Within PBEsol, Co3Au (Pm-3m) (+4.5% uniaxial strain along [111], other dimensions held) is found to have a magnetic moment per atom of 1.3 Bohr magnetons per atom.

Within r2SCAN, SrCrGe3O9 (Cc) is found to have a magnetic moment per atom of 0.1 Bohr magnetons per atom.

RbCuMnN2 (P-4m2) (external pressure of 3 GPa) was studied in LDA, where its magnetic moment per atom equals 0.5 Bohr magnetons per atom.

inverse spinel Fe3O4 ((001) plane strained biaxially by -1.6%) was studied in PBE, where its magnetic moment per atom equals 0.6 Bohr magnetons per atom. Experimentally, unstrained Fe3O4 (Fd-3m) has a saturation moment per atom of 0.586 μB (approximate).

Within r2SCAN, PrN (Fm-3m) ((001) plane strained biaxially by +1%) (remark: doubtful: the cell isn't fully relaxed) is found to have a magnetic moment per atom of 1.0 Bohr magnetons per atom.

NbTiO4 (P4/mmm) (-0.8% uniaxial strain along [001]) was studied in LDA, where its magnetic moment per atom equals 0.2 Bohr magnetons per atom.

rhodochrosite (MnCO3) (AFM, alternating (0001) planes) was studied in PBEsol+U, where its magnetic moment per atom equals 0.0 Bohr magnetons per atom.

Sr2YRuO6 (R-3) was studied in PBEsol, where its magnetic moment per atom equals 0.3 Bohr magnetons per atom.